Calculated properties

[PET-OMat-S (machine-learned potential)] rhombohedral Zn₂SbNi₃O₈ (R3̄m) (remark: not the ground state): lowest zone-centre optic mode frequency (negative when imaginary) = 134.8 cm-1
[OFR2] MnCo7 (Fm-3m): net magnetic moment μ = 1.8 μB/atom
[hybrid DFT (HSE06)] K5H4F (R-3m): calculated VBM–CBM gap = 4.5 eV
[r2SCAN+D3(BJ)] monoclinic HfTiVSe₆ (Cm), +3% [010] uniaxial strain: net magnetic moment μ = 0.1 μB/atom
[DFT (LDA)] monoclinic NbVSe₄ (Pm), lattice fixed to that of NbMoSe₄: net magnetic moment μ = 0.1 μB/atom
[TM] SnC (P-6m2): D(E) averaged from about 0.2 eV below to about 0.2 eV above E_F = 0.468 states/eV per atom, average Fermi velocity = 7.921 10⁵ m/s
[MS2] orthorhombic NiCu₂Al₄ (Cmmm): D(E) averaged from about 0.2 eV below to about 0.2 eV above E_F = 0.191 states/eV per atom
[DFT (PBEsol)] PtCoNi6 (Pmm2): D(E) averaged from about 0.2 eV below to about 0.2 eV above E_F = 1.495 states/eV per atom, spin polarization near the Fermi level = -75.00 %, largest atomic spin magnetic moment = 1.847 Bohr magnetons
[PET-OMat-S+D3(BJ) (machine-learned potential)] CdZn5S6 (R3), +1.5% uniaxial strain along [11-20]: strain energy = 1.179 meV per atom, σ (uniaxial, tension positive) = 1.223 GPa
[HSEsol] orthorhombic ordered Ti₂NiSi₁.₅Ge₀.₅ (Amm2): D(E) averaged from about 0.2 eV below to about 0.2 eV above E_F = 0.364 states/eV per atom
[AM05] trigonal Y₂Pt₄In₃ (P3̄m1) (remark: doubtful: it includes the strain energy of another functional's geometry): formation energy = -0.7 eV per atom
[r2SCAN+D3(BJ)] triclinic P₈Se₁₁O (P1): formation energy = -0.2 eV per atom